First-principles data

PET-MAD-S 1.6 (machine-learned potential) predicts that TiSiC2 [P63mc] ((0001) biaxial strain, ε = -3%) has a strain-induced change in total energy of 23.39 meV/atom and a ⟨σ∥⟩ (tension positive) of -10.69 GPa. GGA-PBE predicts that CuGaSiO4 [Cc] ((001) biaxial strain, ε = +3%) has a strain-induced change in total energy of 9.402 meV/atom and a ⟨σ∥⟩ (tension positive) of 4.032 GPa. SevenNet-l3i5 (machine-learned potential) gives MgSc6HfO12 [C2] ((001) biaxial strain, ε = -0.5%) a strain-induced change in total energy of 0.371 meV/atom and a ⟨σ∥⟩ (tension positive) of -0.830 GPa. MACE-MPA-0 (machine-learned potential) gives ScN [Fm-3m] (uniaxial strain ε = +1% along [111]) a strain-induced change in total energy of 1.452 meV/atom and a σ (uniaxial, tension positive) of 4.039 GPa. PET-OMat-S (machine-learned potential) predicts that a sheet of GeBi2S2Te2 (+1.6% uniaxial strain in its plane, at right angles to a shortest lattice vector) has a strain-induced change in total energy of 0.769 meV/atom and a uniaxial stress as force per unit width (positive for tension) of 0.694 N/m. PBE+D4 gives 3C-SiC [F-43m] (+3% biaxial strain in the (110) plane, other dimensions held) a strain-induced change in total energy of 31.73 meV/atom and a ⟨σ∥⟩ (tension positive) of 15.53 GPa. r²SCAN gives PtPd3CuAl3 [P4mm] (-3.6% biaxial strain in the (100) plane) (remark: doubtful) a strain-induced change in total energy of 4.666 meV/atom. GGA-PBE gives Ba2FeNbO6 [P4/mmm] (-3% biaxial strain in the (001) plane) (remark: doubtful) a strain-induced change in total energy of 21.39 meV/atom. rigid-ion Morse (force field) predicts that cubic BaZrO3 [Pm-3m] (uniaxial strain ε = -1.2% along [001]) has a strain-induced change in total energy of 2.417 meV/atom and a σ (uniaxial, tension positive) of -4.463 GPa. GGA-PBE gives Ni2In3 [P-3m1] ((0001) biaxial strain, ε = +2%) (remark: doubtful) a strain-induced change in total energy of 8.002 meV/atom. r²SCAN predicts that CdZn3Se2Te2 [Pm] (+2.4% biaxial strain in the (001) plane, other dimensions held) has a strain-induced change in total energy of 10.67 meV/atom and a ⟨σ∥⟩ (tension positive) of 2.603 GPa. MACE-MPA-0 (machine-learned potential) gives SnSiO4 [P2] ((100) biaxial strain, ε = -1.2%) a strain-induced change in total energy of 0.788 meV/atom and a ⟨σ∥⟩ (tension positive) of -0.701 GPa.